First-principles data

rock-salt niobium carbide (space group Fm$\bar{3}$m), (001) face, 4.4-Å-thick slab by optB88-vdW => vacuum work function 3.8 eV; vs experiment: NbC (Fm-3m): work function = 4.02 eV (298 K)